Simulation summary

formula & system & functional & remark & result \\
\hline
homogeneous gas reaction in which NiCl$_{2}$ oxidatively adds N$_{2}$H$_{4}$ to afford Ni(NH$_{2}$)$_{2}$Cl$_{2}$ & - & transition-state theory with Eckart tunneling on ωB97M-V//ωB97X-D3(BJ) & this method missed its lab check on rates; spin-contaminated; needs a change of spin, so may be far slower; may be far slower at low pressure; the pair may be trapped as a complex & log10 of the high-pressure-limit rate constant (cm³ molecule⁻¹ s⁻¹) for the triplet pathway at 100 °C -26.3; log10 of the high-pressure-limit rate constant (cm³ molecule⁻¹ s⁻¹) for the triplet pathway at 200 °C -23.3; log10 of the high-pressure-limit rate constant (cm³ molecule⁻¹ s⁻¹) for the triplet pathway at 300 °C -21.3; log10 of the high-pressure-limit rate constant (cm³ molecule⁻¹ s⁻¹) for the triplet pathway at 400 °C -19.9 \\
vapor-phase reaction of the amidinate Ir(Me-amd)(CO) with CH$_{4}$ yielding IrH(Me-amd)(CH$_{3}$)(CO) & Me-amd: N,N'-dimethylacetamidinate & transition-state theory with Eckart tunneling on r²SCAN-D4//ωB97X-D3(BJ) & the same calculation in ωB97M-V missed its lab check on rates; in ωB97M-V at 300 °C it's limited by collisions, so only an upper bound; overstated, as the saddle lies below the reactants; may be far slower at low pressure & log10 of the high-pressure-limit rate constant (cm³ molecule⁻¹ s⁻¹) at 100 °C -9.2; log10 of the high-pressure-limit rate constant (cm³ molecule⁻¹ s⁻¹) at 200 °C -9.2; log10 of the high-pressure-limit rate constant (cm³ molecule⁻¹ s⁻¹) at 300 °C -9.2; log10 of the high-pressure-limit rate constant (cm³ molecule⁻¹ s⁻¹) at 400 °C -9.1 \\
the gas-phase protolysis NbCl5 + PH3 → Nb(PH2)Cl4 + HCl & - & transition-state theory with Eckart tunneling on PBE0-D3(BJ)//ωB97X-D3(BJ) & the same calculation in ωB97M-V missed its lab check on rates & log10 of the high-pressure-limit rate constant (cm³ molecule⁻¹ s⁻¹) at 100 °C -23.1; log10 of the high-pressure-limit rate constant (cm³ molecule⁻¹ s⁻¹) at 200 °C -21.0; log10 of the high-pressure-limit rate constant (cm³ molecule⁻¹ s⁻¹) at 300 °C -19.6; log10 of the high-pressure-limit rate constant (cm³ molecule⁻¹ s⁻¹) at 400 °C -18.6 \\
exchange reaction WH$_{3}$F$_{3}$(g) + SiH$_{4}$(g) → WH$_{4}$F$_{2}$(g) + SiH$_{3}$F(g) & - & transition-state theory with Eckart tunneling on r²SCAN-D4//ωB97X-D3(BJ) & not checked against measurements & log10 of the high-pressure-limit rate constant (cm³ molecule⁻¹ s⁻¹) at 100 °C -19.2; log10 of the high-pressure-limit rate constant (cm³ molecule⁻¹ s⁻¹) at 200 °C -18.0; log10 of the high-pressure-limit rate constant (cm³ molecule⁻¹ s⁻¹) at 300 °C -17.2; log10 of the high-pressure-limit rate constant (cm³ molecule⁻¹ s⁻¹) at 400 °C -16.6 \\
reaction of GeH$_{4}$ with CH$_{3}$C(O)OH to form GeH$_{3}$OC(CH$_{3}$)(O) and H$_{2}$ in the gas phase & - & transition-state theory with Eckart tunneling on PBE0-D3(BJ)//ωB97X-D3(BJ) & the same calculation in ωB97M-V missed its lab check on rates & log10 of the high-pressure-limit rate constant (cm³ molecule⁻¹ s⁻¹) at 100 °C -32.3; log10 of the high-pressure-limit rate constant (cm³ molecule⁻¹ s⁻¹) at 200 °C -28.3; log10 of the high-pressure-limit rate constant (cm³ molecule⁻¹ s⁻¹) at 300 °C -25.6; log10 of the high-pressure-limit rate constant (cm³ molecule⁻¹ s⁻¹) at 400 °C -23.7 \\
reaction of AlH$_{2}$(C$_{2}$H$_{5}$) with H$_{2}$ to form AlH$_{3}$ and C$_{2}$H$_{6}$ in the gas phase & - & transition-state theory with Eckart tunneling on PBE0-D3(BJ)//ωB97X-D3(BJ) & the same calculation in ωB97M-V missed its lab check on rates & log10 of the high-pressure-limit rate constant (cm³ molecule⁻¹ s⁻¹) at 100 °C -23.7; log10 of the high-pressure-limit rate constant (cm³ molecule⁻¹ s⁻¹) at 200 °C -21.4; log10 of the high-pressure-limit rate constant (cm³ molecule⁻¹ s⁻¹) at 300 °C -19.8; log10 of the high-pressure-limit rate constant (cm³ molecule⁻¹ s⁻¹) at 400 °C -18.7 \\
gas-phase ligand exchange Rh(Me-amd)(CO)2 + Zn(C2H5)2 → Rh(C2H5)(CO)2 + Zn(Me-amd)(C2H5) & Me-amd: N,N'-dimethylacetamidinate & transition-state theory with Eckart tunneling on r²SCAN-D4//ωB97X-D3(BJ) & not checked against measurements; overstated, as the saddle lies below the reactants & log10 of the high-pressure-limit rate constant (cm³ molecule⁻¹ s⁻¹) at 100 °C -15.5; log10 of the high-pressure-limit rate constant (cm³ molecule⁻¹ s⁻¹) at 200 °C -15.7; log10 of the high-pressure-limit rate constant (cm³ molecule⁻¹ s⁻¹) at 300 °C -15.8; log10 of the high-pressure-limit rate constant (cm³ molecule⁻¹ s⁻¹) at 400 °C -15.9 \\
gas-phase abstraction Sc(Me-amd)3 + H → Sc(CH3NC(CH2)NCH3)(Me-amd)2 + H2 & Me-amd: N,N'-dimethylacetamidinate & transition-state theory with Eckart tunneling on r²SCAN-D4//ωB97X-D3(BJ) & not checked against measurements & log10 of the high-pressure-limit rate constant (cm³ molecule⁻¹ s⁻¹) at 100 °C -11.2; log10 of the high-pressure-limit rate constant (cm³ molecule⁻¹ s⁻¹) at 200 °C -11.0; log10 of the high-pressure-limit rate constant (cm³ molecule⁻¹ s⁻¹) at 300 °C -10.9; log10 of the high-pressure-limit rate constant (cm³ molecule⁻¹ s⁻¹) at 400 °C -10.8 \\
the gas-phase ligand exchange RuF5 + SiH3N(CH3)2 → Ru(N(CH3)2)F4 + SiH3F & - & transition-state theory with Eckart tunneling on ωB97M-V//ωB97X-D3(BJ) & not checked against measurements; in ωB97M-V at 300 °C it's limited by collisions, so only an upper bound; needs a change of spin, so may be far slower; overstated, as the saddle lies below the reactants & base-10 logarithm of the bimolecular rate constant in cm³/(molecule·s) at 100 °C for the quartet pathway in the high-pressure limit -9.5; base-10 logarithm of the bimolecular rate constant in cm³/(molecule·s) at 200 °C for the quartet pathway in the high-pressure limit -9.5; base-10 logarithm of the bimolecular rate constant in cm³/(molecule·s) at 300 °C for the quartet pathway in the high-pressure limit -9.4; base-10 logarithm of the bimolecular rate constant in cm³/(molecule·s) at 400 °C for the quartet pathway in the high-pressure limit -9.4 \\
the gas-phase protolysis SiH3N(CH3)2 + (CH3)2NNH2 → SiH2(N(CH3)2)(NHN(CH3)2) + H2 & - & transition-state theory with Eckart tunneling on CCSD(T)//ωB97X-D3(BJ) & the same calculation in ωB97M-V missed its lab check on rates & log10 of the high-pressure-limit rate constant (cm³ molecule⁻¹ s⁻¹) at 100 °C -36.2; log10 of the high-pressure-limit rate constant (cm³ molecule⁻¹ s⁻¹) at 200 °C -32.1; log10 of the high-pressure-limit rate constant (cm³ molecule⁻¹ s⁻¹) at 300 °C -29.4; log10 of the high-pressure-limit rate constant (cm³ molecule⁻¹ s⁻¹) at 400 °C -27.4 \\
gas-phase oxygen transfer Ir(Me-amd)(CO) + N2O → IrO(Me-amd)(CO) + N2 & Me-amd: N,N'-dimethylacetamidinate & transition-state theory with Eckart tunneling on r²SCAN-D4//ωB97X-D3(BJ) & the same calculation in ωB97M-V missed its lab check on rates; needs a change of spin, so may be far slower; strong spin-orbit coupling is left out; a far lower saddle may exist & common logarithm of the limiting high-pressure second-order rate constant in cm³/(molecule·s) at 100 °C via the singlet pathway -10.6; common logarithm of the limiting high-pressure second-order rate constant in cm³/(molecule·s) at 200 °C via the singlet pathway -11.4; common logarithm of the limiting high-pressure second-order rate constant in cm³/(molecule·s) at 300 °C via the singlet pathway -11.9; common logarithm of the limiting high-pressure second-order rate constant in cm³/(molecule·s) at 400 °C via the singlet pathway -12.3 \\
gas-phase abstraction Cu(P(CH3)3)(acac) + CH3 → Cu(CH3C(O)CHC(CH2)O)(P(CH3)3) + CH4 & acac: acetylacetonate & transition-state theory with Eckart tunneling on PBE0-D3(BJ)//ωB97X-D3(BJ) & not checked against measurements & log10 of the high-pressure-limit rate constant (cm³ molecule⁻¹ s⁻¹) at 100 °C -16.1; log10 of the high-pressure-limit rate constant (cm³ molecule⁻¹ s⁻¹) at 200 °C -15.5; log10 of the high-pressure-limit rate constant (cm³ molecule⁻¹ s⁻¹) at 300 °C -15.1; log10 of the high-pressure-limit rate constant (cm³ molecule⁻¹ s⁻¹) at 400 °C -14.8 \\